Calculated properties

Calculations on MnPd₂PtO₆ (No. 65) (+0.75% biaxial strain in the (001) plane) with r2SCAN meta-GGA yield a mean atomic volume of 11.3 Å³ per atom. With WC, we obtain for Ge₂SiC (No. 25) (+1.5% biaxial strain in the (001) plane) a D(E) averaged from about 0.2 eV below to about 0.2 eV above E_F of 0.214 states/eV per atom and an average band velocity magnitude at E_F of 8.980 10⁵ m/s.